Simulation summary

We ran ωB97X-D3(BJ) on gaseous W(CO)4(NCMe)⁻ (doublet, anion of: (acetonitrile)tetracarbonyltungsten) and found that its net Hirshfeld charge on the W atom is 0.05 e, its lowest Hirshfeld charge on any carbonyl ligand is -0.25 e, its most positive Hirshfeld fragment charge of any coordinated CO is -0.16 e, its Hirshfeld charge on the acetonitrile ligand is -0.28 e and its Hirshfeld spin on W is 0.32.